1. gas-phase dissociative electron attachment e⁻ + Te(OEt)2 → Te(OEt) + OEt⁻: r2SCAN-D4//ωB97X-D3(BJ) (remark: not checked against measurements) thermochemical onset at 0 K 0.67 eV
2. gas-phase reaction e + FeH2(CO) → CO⁺ + FeH2 + 2e: PBE0-D3(BJ)//ωB97X-D3(BJ) (remark: not checked against measurements; a ground state's spin is unsure) thermochemical onset at 0 K 14.49 eV
3. the gas-phase dissociative electron attachment e⁻ + Co(CO)2(NO)(PH3) → Co(CO)2(PH3)⁻ + NO: r2SCAN-D4//ωB97X-D3(BJ) (remark: not checked against measurements; the double hybrid and the other functionals disagree) thermochemical onset at 0 K 1.25 eV
4. gas-phase dissociative ionization e⁻ + MoCl3(OiPr) → MoCl3 + OiPr⁺ (rearranged) + 2 e⁻: r2SCAN-D4//ωB97X-D3(BJ) (remark: not checked against measurements) thermochemical onset at 0 K 9.17 eV
5. gas-phase dissociative electron attachment e⁻ + ZrCpCl2 → ZrCl2⁻ + Cp: PBE0-D3(BJ)//ωB97X-D3(BJ) (remark: not checked against measurements) thermochemical onset at 0 K 3.44 eV
6. the gas-phase ion-pair formation e⁻ + TiF4(NCMe) → TiF3(NCMe)⁺ + F⁻ + e⁻, NCMe: acetonitrile: PBE0-D3(BJ)//ωB97X-D3(BJ) (remark: not checked against measurements) thermochemical onset at 0 K 8.84 eV
7. the gas-phase dissociative ionization e⁻ + MoSCl → MoS + Cl⁺ + 2 e⁻: CCSD(T)//ωB97X-D3(BJ) (remark: not checked against measurements; some of this molecule's thresholds have a large triples correction) thermochemical onset at 0 K 17.39 eV
8. gas-phase dissociative ionization e⁻ + Hmmp → CH3OCHC(CH3)2OH + H⁺ + 2 e⁻, parent molecule: 1-methoxy-2-methyl-2-propanol: PBE0-D3(BJ)//ωB97X-D3(BJ) thermochemical onset at 0 K 17.54 eV
9. gas-phase DEA reaction SiHFBrI + e⁻ → SiHFBr + I⁻: B2GP-PLYP-D3(BJ)//ωB97X-D3(BJ) (remark: not checked against measurements) thermochemical onset at 0 K 0.27 eV
10. gas-phase dissociative electron attachment e⁻ + InMe2(OCH2CF3) → InMe(OCH2CF3)⁻ + CH3: r2SCAN-D4//ωB97X-D3(BJ) (remark: not checked against measurements) thermochemical onset at 0 K 0.42 eV
11. the gas-phase dissociative electron attachment e⁻ + SeO2(OH) → SeO2⁻ + OH: B2GP-PLYP-D3(BJ)//ωB97X-D3(BJ) (remark: not checked against measurements) thermochemical onset at 0 K -0.98 eV
12. gas-phase dissociative electron attachment e⁻ + MoMe5 → MoMe4 + CH3⁻: B2GP-PLYP-D3(BJ)//ωB97X-D3(BJ) (remark: not checked against measurements) thermochemical onset at 0 K 1.39 eV
13. gas-phase dissociative ionization e⁻ + GeH2(tBu) → GeH2 + tBu⁺ + 2 e⁻: CCSD(T)//ωB97X-D3(BJ) (remark: not checked against measurements) thermochemical onset at 0 K 8.67 eV
14. the gas-phase dissociative electron attachment e⁻ + Si(GeH3)(OMe)3 → Si(GeH3)(OMe)2 + OCH3⁻: r2SCAN-D4//ωB97X-D3(BJ) (remark: not checked against measurements) thermochemical onset at 0 K 3.32 eV
15. gas-phase ion-pair formation e⁻ + BMe(NEtMe) → B(NEtMe)⁺ + CH3⁻ + e⁻: B2GP-PLYP-D3(BJ)//ωB97X-D3(BJ) (remark: not checked against measurements) thermochemical onset at 0 K 10.93 eV
16. gas-phase DEA reaction Si3H8 + e⁻ → SiH(SiH3)2⁻ + H: PBE0-D3(BJ)//ωB97X-D3(BJ) (remark: not checked against measurements) thermochemical onset at 0 K 1.39 eV